DFT results

Calculations on copper titanium tantalum oxide (CuTiTaO5) in Pnma with r²SCAN yield a computed band-gap energy of 1.19 eV.